Simulation summary

| crystal | space group | system | functional | volume per atom [A^3/atom] |
|---|---|---|---|---|
| InAl5N5As | P3m1 | - | rVV10 | 13.3 |
| monoclinic Mo2WTaSe8 | Cm | - | GFN1-xTB (tight binding) | 19.1 |
| monoclinic Sn5CdO6 | Pm | pressurized to 2.5 GPa | r2SCAN+D3(BJ) | 15.7 |
| tetragonal Al2CuRh | P4mm | -2% (001) biaxial strain | BLYP | 14.4 |